First-principles data

With r2SCAN+rVV10//rev-vdW-DF2, we obtain for an adlayer of CoCp on Si-terminated CoSi2(111) (1.49 nm² of surface per periodic cell) (remark: not checked against measurements) an adlayer formation energy per adsorbate at 4.7/nm², with bulk Co, gaseous CH4 and gaseous H2 as reference states of 6.29 eV.